Sr2V2O7, (110) film, about 12 Å thick (on the ordered crystal's own axes)
functional: PBEsol
calculated minimum direct band gap: 3.386 eV